Compound, Space group, Case, Method, Result
Al2TaNbO8, I-4m2, -, DFT-PBE, theoretical smallest valence-to-conduction band gap at the same k-point 3.442 eV
Sc4In3AlN8, #6, -, MACE-MPA-0 (machine-learned potential), V/N 11.7 A^3/atom
MgZn3O4, Pmm2, -3% biaxial strain in the (001) plane, DFT-PBEsol, V/N 11.6 A^3/atom
Hf2SiN4, Cc, -, DFT-PBE, E_f -1.25 eV per atom